Task: estimate the r2SCAN result for Mo3Se4S2 (Cmcm).
Answer: magnetic moment 0.00 μB per atom

Q: What does r2SCAN give for BaCa3Se4 (P-3m1)?
A: The magnetic moment is 0.00 μB per atom.

Q: What does r2SCAN give for K₂PtS₂ (Immm)?
A: The magnetic moment is 0.00 μB per atom.

Task: estimate the r²SCAN+U result for LiNiVF₆ (P4₂nm).
Answer: magnetic moment 0.00 μB per atom

Task: estimate the r2SCAN result for Y₂In₃Sn₃ (Pmmm).
Answer: magnetic moment 0.00 μB per atom

Task: estimate the r2SCAN result for WRh6Pt2Zn (P4/mmm).
Answer: magnetic moment 0.00 μB per atom

Q: What does r2SCAN give for GdCrIr₄ (Cmmm)?
A: The magnetic moment is 0.58 μB per atom.

Q: What does r2SCAN give for Ca₆OsGa₂ (Immm)?
A: The magnetic moment is 0.12 μB per atom.

Q: What does r²SCAN+rVV10 give for BeSbF₅ (P1̄)?
A: The magnetic moment is 0.00 μB per atom.

Q: What does r²SCAN+U give for NiMn₂MoO₆ (R3) (remark: the magnetic order is undecided)?
A: The magnetic moment is 0.80 μB per atom.

Q: What does r2SCAN give for potassium orthovanadate (K₃VO₄) (Pmn2₁)?
A: The magnetic moment is 0.00 μB per atom.

Q: What does rev-vdW-DF2 give for P₂I₂Br₂ (P1̄)?
A: The magnetic moment is 0.00 μB per atom.

Q: What does r2SCAN give for CoNiBe₃ (P4/mmm)?
A: The magnetic moment is 0.00 μB per atom.

Q: What does r2SCAN give for CsRb₂BiF₆ (R3)?
A: The magnetic moment is 0.00 μB per atom.

Q: What does r²SCAN+rVV10 give for CsAgP₂ (C2/m)?
A: The magnetic moment is 0.00 μB per atom.

Task: estimate the r²SCAN+rVV10 result for (C3H10N)(BF4) (P21/m).
Answer: magnetic moment 0.00 μB per atom